GaAlSb2 (P-4m2) (carriers: electrons) was studied in PBEsol, with HSE06's band energies, where its acoustic-phonon resistivity share ρ_ac/ρ for electrons (nearest 5%) equals 25 % and its electron density-of-states effective mass (HSE06) equals 0.39 m₀.
α-AgGaO2 (R-3m) (carriers: electrons) was studied in PBEsol, with HSE06's band energies, where its acoustic-phonon resistivity share ρ_ac/ρ for electrons (nearest 5%) equals 5 % and its electron density-of-states effective mass (HSE06) equals 0.38 m₀.
Within PBEsol, with HSE06's band energies, tetragonal Al2 Be1 C2 (P-4m2) (carriers: electrons) is found to have an acoustic-phonon resistivity share ρ_ac/ρ for electrons (nearest 5%) of 25 % and an electron density-of-states effective mass (HSE06) of 0.63 m₀.
orthorhombic Mg1 N2 Sn1 (Pna21) was studied in PBEsol, with HSE06's band energies, where its acoustic-phonon resistivity share ρ_ac/ρ for electrons (nearest 5%) equals 35 %, its τ_m (electrons) equals 110 fs, its best-axis electron mobility from a full-matrix-element calculation equals 990 cm² V⁻¹ s⁻¹, its absolute value of the Seebeck coefficient S at n = 10¹⁸ cm⁻³ (n-type, same model) equals 260 uV/K, its electron density-of-states effective mass (HSE06) equals 0.20 m₀ and its weighted electron mobility μ(m*_DOS/m_e)^(3/2) equals 81 cm² V⁻¹ s⁻¹.
Zn2GeSiAs4 (I-4) (carriers: electrons) was studied in PBEsol, with HSE06's band energies, where its acoustic-phonon resistivity share ρ_ac/ρ for electrons (nearest 5%) equals 5 % and its electron density-of-states effective mass (HSE06) equals 0.32 m₀.
KPrCd2S4 (P-3m1) (carriers: electrons) was studied in PBEsol, with HSE06's band energies, where its acoustic-phonon resistivity share ρ_ac/ρ for electrons (nearest 5%) equals 0.00 % and its electron density-of-states effective mass (HSE06) equals 0.24 m₀.
monoclinic InGaO3 (C2/m) was studied in PBEsol, with HSE06's band energies, where its acoustic-phonon resistivity share ρ_ac/ρ for electrons (nearest 5%) equals 0.00 %, its τ_m (electrons) equals 42 fs, its best-axis electron mobility from a full-matrix-element calculation equals 340 cm² V⁻¹ s⁻¹, its absolute value of the Seebeck coefficient S at n = 10¹⁸ cm⁻³ (n-type, same model) equals 270 uV/K, its electron density-of-states effective mass (HSE06) equals 0.26 m₀ and its weighted electron mobility μ(m*_DOS/m_e)^(3/2) equals 36 cm² V⁻¹ s⁻¹.
tetragonal Hg1 Mg1 P4 Si2 (I-4) (carriers: both) was studied in PBEsol, with HSE06's band energies, where its acoustic-phonon resistivity share ρ_ac/ρ for electrons (nearest 5%) equals 10 %, its electron density-of-states effective mass (HSE06) equals 0.57 m₀, its μ(m*_DOS/m_0)^(3/2) for holes equals 74 cm² V⁻¹ s⁻¹, its hole transport relaxation time τ_h equals 31 fs, its thermopower magnitude at a hole density of 10¹⁸ cm⁻³ from the same model equals 510 uV/K and its density of states effective mass m*_d of holes from HSE06 bands equals 1.09 m₀.
tetragonal Ag1 Ba2 O4 Sc1 (P4/mmm) was studied in PBEsol, with HSE06's band energies, where its acoustic-phonon resistivity share ρ_ac/ρ for electrons (nearest 5%) equals 5 %, its τ_m (electrons) equals 8 fs, its best-axis electron mobility from a full-matrix-element calculation equals 12 cm² V⁻¹ s⁻¹, its absolute value of the Seebeck coefficient S at n = 10¹⁸ cm⁻³ (n-type, same model) equals 560 uV/K, its electron density-of-states effective mass (HSE06) equals 2.42 m₀ and its electron mobility perpendicular to the c axis in a tetragonal, trigonal or hexagonal crystal equals 12 cm² V⁻¹ s⁻¹.
Within PBEsol, with HSE06's band energies, orthorhombic Ga3 In1 N4 (Pmn21) is found to have an acoustic-phonon resistivity share ρ_ac/ρ for electrons (nearest 5%) of 15 %, a τ_m (electrons) of 180 fs, a best-axis electron mobility from a full-matrix-element calculation of 1900 cm² V⁻¹ s⁻¹, an absolute value of the Seebeck coefficient S at n = 10¹⁸ cm⁻³ (n-type, same model) of 230 uV/K, an electron density-of-states effective mass (HSE06) of 0.17 m₀ and a weighted electron mobility μ(m*_DOS/m_e)^(3/2) of 130 cm² V⁻¹ s⁻¹.
B8 BaO (carriers: electrons) was studied in PBEsol, with HSE06's band energies, where its acoustic-phonon resistivity share ρ_ac/ρ for electrons (nearest 5%) equals 0.00 % and its electron density-of-states effective mass (HSE06) equals 1.24 m₀.
Within PBEsol, with HSE06's band energies, chalcopyrite BeSnP2 (carriers: electrons) is found to have an acoustic-phonon resistivity share ρ_ac/ρ for electrons (nearest 5%) of 90 % and an electron density-of-states effective mass (HSE06) of 0.88 m₀.
Within PBEsol, with HSE06's band energies, trigonal Cs3 Nd1 O6 Sb2 (P-3m1) is found to have an acoustic-phonon resistivity share ρ_ac/ρ for electrons (nearest 5%) of 10 %, a τ_m (electrons) of 2 fs, a best-axis electron mobility from a full-matrix-element calculation of 4 cm² V⁻¹ s⁻¹, an absolute value of the Seebeck coefficient S at n = 10¹⁸ cm⁻³ (n-type, same model) of 650 uV/K, an electron density-of-states effective mass (HSE06) of 4.64 m₀ and an electron mobility perpendicular to the c axis in a tetragonal, trigonal or hexagonal crystal of 4 cm² V⁻¹ s⁻¹.
Within PBEsol, with HSE06's band energies, tetragonal Ag1 I2 Tl1 (I4/mcm) (carriers: electrons) is found to have an acoustic-phonon resistivity share ρ_ac/ρ for electrons (nearest 5%) of 5 %, an electron density-of-states effective mass (HSE06) of 0.49 m₀ and a CB valley factor of 1.0.
Within PBEsol, with HSE06's band energies, tetragonal C2 Ge1 Si1 (P-4m2) (carriers: electrons) is found to have an acoustic-phonon resistivity share ρ_ac/ρ for electrons (nearest 5%) of 30 % and an electron density-of-states effective mass (HSE06) of 0.45 m₀.
Within PBEsol, with HSE06's band energies, 2H-MoSe2 (carriers: electrons) is found to have an acoustic-phonon resistivity share ρ_ac/ρ for electrons (nearest 5%) of 15 % and an electron density-of-states effective mass (HSE06) of 2.53 m₀.
trigonal Cd2 Cs1 Mg1 Pr1 S5 (P3m1) (carriers: electrons) was studied in PBEsol, with HSE06's band energies, where its acoustic-phonon resistivity share ρ_ac/ρ for electrons (nearest 5%) equals 0.00 % and its electron density-of-states effective mass (HSE06) equals 0.27 m₀.
trigonal Bi1 Ca1 O6 Sb1 (P312) (carriers: electrons) was studied in PBEsol, with HSE06's band energies, where its acoustic-phonon resistivity share ρ_ac/ρ for electrons (nearest 5%) equals 0.00 % and its electron density-of-states effective mass (HSE06) equals 0.45 m₀.
Within PBEsol, with HSE06's band energies, tetragonal Ge1 In2 P4 Zn1 (I-42m) (carriers: electrons) is found to have an acoustic-phonon resistivity share ρ_ac/ρ for electrons (nearest 5%) of 5 % and an electron density-of-states effective mass (HSE06) of 0.19 m₀.
hexagonal Se2 W1 (P63/mmc) was studied in PBEsol, with HSE06's band energies, where its acoustic-phonon resistivity share ρ_ac/ρ for electrons (nearest 5%) equals 25 %, its τ_m (electrons) equals 84 fs, its best-axis electron mobility from a full-matrix-element calculation equals 390 cm² V⁻¹ s⁻¹, its absolute value of the Seebeck coefficient S at n = 10¹⁸ cm⁻³ (n-type, same model) equals 460 uV/K, its electron density-of-states effective mass (HSE06) equals 1.33 m₀ and its basal-plane electron mobility equals 340 cm² V⁻¹ s⁻¹.
Within PBEsol, with HSE06's band energies, delafossite AgInO2 (R-3m) is found to have an acoustic-phonon resistivity share ρ_ac/ρ for electrons (nearest 5%) of 0.00 %, a τ_m (electrons) of 73 fs, a best-axis electron mobility from a full-matrix-element calculation of 470 cm² V⁻¹ s⁻¹, an absolute value of the Seebeck coefficient S at n = 10¹⁸ cm⁻³ (n-type, same model) of 300 uV/K, an electron density-of-states effective mass (HSE06) of 0.33 m₀ and an electron mobility perpendicular to the c axis in a tetragonal, trigonal or hexagonal crystal of 330 cm² V⁻¹ s⁻¹.
tetragonal Ag1 Ga1 Se4 Zn2 (I-42m) (carriers: electrons) was studied in PBEsol, with HSE06's band energies, where its acoustic-phonon resistivity share ρ_ac/ρ for electrons (nearest 5%) equals 0.00 % and its electron density-of-states effective mass (HSE06) equals 0.13 m₀.
Within PBEsol, with HSE06's band energies, tetragonal H2 Zn1 (P42/mnm) (carriers: electrons) is found to have an acoustic-phonon resistivity share ρ_ac/ρ for electrons (nearest 5%) of 30 % and an electron density-of-states effective mass (HSE06) of 0.56 m₀.
Within PBEsol, with HSE06's band energies, ErTeI (Pmmn) is found to have an acoustic-phonon resistivity share ρ_ac/ρ for electrons (nearest 5%) of 5 %, a τ_m (electrons) of 8 fs, a best-axis electron mobility from a full-matrix-element calculation of 27 cm² V⁻¹ s⁻¹, an absolute value of the Seebeck coefficient S at n = 10¹⁸ cm⁻³ (n-type, same model) of 510 uV/K, an electron density-of-states effective mass (HSE06) of 1.21 m₀ and a weighted electron mobility μ(m*_DOS/m_e)^(3/2) of 29 cm² V⁻¹ s⁻¹.
rhombohedral Ag3 Se3 Y1 (R-3) (carriers: electrons) was studied in PBEsol, with HSE06's band energies, where its acoustic-phonon resistivity share ρ_ac/ρ for electrons (nearest 5%) equals 0.00 % and its electron density-of-states effective mass (HSE06) equals 0.17 m₀.
2H-SiC (P63mc) (carriers: electrons) was studied in PBEsol, with HSE06's band energies, where its acoustic-phonon resistivity share ρ_ac/ρ for electrons (nearest 5%) equals 25 % and its electron density-of-states effective mass (HSE06) equals 0.56 m₀.
rhombohedral Ga3 In1 O6 (R3) (carriers: electrons) was studied in PBEsol, with HSE06's band energies, where its acoustic-phonon resistivity share ρ_ac/ρ for electrons (nearest 5%) equals 10 % and its electron density-of-states effective mass (HSE06) equals 0.24 m₀.
Within PBEsol, with HSE06's band energies, rhombohedral Al1 Ga3 O6 (R3) (carriers: electrons) is found to have an acoustic-phonon resistivity share ρ_ac/ρ for electrons (nearest 5%) of 5 % and an electron density-of-states effective mass (HSE06) of 0.30 m₀.
Within PBEsol, with HSE06's band energies, tetragonal Ga2 Mg1 N4 Sn1 (I-42m) is found to have an acoustic-phonon resistivity share ρ_ac/ρ for electrons (nearest 5%) of 15 %, a τ_m (electrons) of 190 fs, a best-axis electron mobility from a full-matrix-element calculation of 1800 cm² V⁻¹ s⁻¹, an absolute value of the Seebeck coefficient S at n = 10¹⁸ cm⁻³ (n-type, same model) of 240 uV/K, an electron density-of-states effective mass (HSE06) of 0.18 m₀ and an electron mobility perpendicular to the c axis in a tetragonal, trigonal or hexagonal crystal of 1800 cm² V⁻¹ s⁻¹.
CuBe2BS4 (I-4) (carriers: electrons) was studied in PBEsol, with HSE06's band energies, where its acoustic-phonon resistivity share ρ_ac/ρ for electrons (nearest 5%) equals 20 % and its electron density-of-states effective mass (HSE06) equals 0.73 m₀.
CdI2-type GeS2 (carriers: electrons) was studied in PBEsol, with HSE06's band energies, where its acoustic-phonon resistivity share ρ_ac/ρ for electrons (nearest 5%) equals 15 % and its electron density-of-states effective mass (HSE06) equals 1.55 m₀.
Within PBEsol, with HSE06's band energies, orthorhombic Bi2 O2 S1 (Pnnm) is found to have an acoustic-phonon resistivity share ρ_ac/ρ for electrons (nearest 5%) of 0.00 %, a τ_m (electrons) of 30 fs, a best-axis electron mobility from a full-matrix-element calculation of 260 cm² V⁻¹ s⁻¹, an absolute value of the Seebeck coefficient S at n = 10¹⁸ cm⁻³ (n-type, same model) of 270 uV/K, an electron density-of-states effective mass (HSE06) of 0.24 m₀ and a relative contribution of acoustic modes to the resistivity of holes, to the nearest 5% of 0.00 %.